Formula & Space group & Case & Method & Q_B(Sb, TS) from Bader charge analysis [e] & Sb magnetic moment at the saddle point [Bohr magnetons] & Saddle-point relaxation volume [Å^3] & d_min(Sb-Ni) at the TS [Å] & d_min(Sb-Al) at the TS [Å] \\
\hline
Al3Ni2 & P-3m1 & vacancy-mediated antimony diffusion, Al-site substitutional–vacancy pair, vacancy also on the Al site & DFT-r2SCAN & -0.34 & 0 & 3.8 & 2.45 & 2.82 \\